DFT results

tetragonal Cs2MgI4 in I4/mmm / DFT-PBEsol / shear modulus (Hill average) 5.30 GPa / Young's modulus (Hill average) 14.04 GPa / elastic constant C11 26.41 GPa / elastic constant C12 5.53 GPa / elastic constant C13 7.62 GPa / elastic constant C33 25.97 GPa
rhombohedral SiSbSe3 in R-3 / rVV10 / shear modulus (Hill average) 14.67 GPa / Young's modulus (Hill average) 37.93 GPa / elastic constant C11 74.96 GPa / elastic constant C12 28.57 GPa / elastic constant C13 15.34 GPa